First-principles data

Ag2TiV2Se6 [C2/m, #12]; r2SCAN meta-GGA; Se 4p electron count per atom (filled states): 4.7; E_F-referenced center of mass of the occupied Se 4p partial DOS: -3.22 eV
La4AsS2 [Cmcm, #63]; r2SCAN+rVV10; As 4p electron count per atom (filled states): 3.7; E_F-referenced center of mass of the occupied As 4p partial DOS: -2.78 eV; S 3p electron count per atom (filled states): 4.4; E_F-referenced center of mass of the occupied S 3p partial DOS: -4.64 eV